Computed values

When a neutral N vacancy (next to 6 Zr) in Zr4Ti3N7 (P-1) (28-atom cell) is calculated with HSE06, the near-Fermi-level density of states (DOS, window half-width ≈ 0.4 eV) is 0.324 states/eV per atom.
We ran r2SCAN+SOC on Pd substituting for W in hP12-WB2 (P63/mmc) (25% Pd) and found that its near-Fermi-level density of states (DOS, window half-width ≈ 0.4 eV) is 0.231 states/eV per atom.
When a neutral Fe vacancy (next to 4 Fe and 6 Ga) in ScFe5Ga7 (Cm) (26-atom cell) is calculated with PBEsol, the near-Fermi-level density of states (DOS, window half-width ≈ 0.4 eV) is 0.618 states/eV per atom, the degree of spin polarisation around EF is -21.49 %, the net spin magnetisation per cell is 14.16 μB and the highest spin magnetic moment among all atomic sites is 2.134 μB.
When Hf2Ta3VC6 (C2/m) is calculated with r²SCAN, the near-Fermi-level density of states (DOS, window half-width ≈ 0.4 eV) is 0.307 states/eV per atom.